Compound  Symmetry  Method  Result
FePaP2O8  P-1  r2SCAN+U  electrons per atom (filled shells, P 3p) 1.0; band centre from the valence band top (filled shells, P 3p) -7.70 eV; electrons per atom (filled shells, O 2p) 5.0; band centre from the valence band top (filled shells, O 2p) -5.44 eV
GaRu5Sc6  Immm  DFT-r2SCAN  electrons per atom (filled shells, Sc 3d) 1.8; band centre from the Fermi level (filled shells, Sc 3d) -1.88 eV; electrons per atom (filled shells, Ru 4d) 7.5; band centre from the Fermi level (filled shells, Ru 4d) -1.81 eV; electrons per atom (filled shells, Ga 4s) 1.2; band centre from the Fermi level (filled shells, Ga 4s) -6.75 eV